tetragonal ordered K₀.₂₅Na₀.₇₅CuMoN₂ (I4̄m2, #119) was studied in PET-OMAD-S (machine-learned potential) (remark: doubtful: the cell and its end members may not have kept one structure), where its enthalpy of mixing ΔH_mix from the P4̄m2 end members KCuMoN₂ and NaCuMoN₂ equals 6.587 meV atom⁻¹.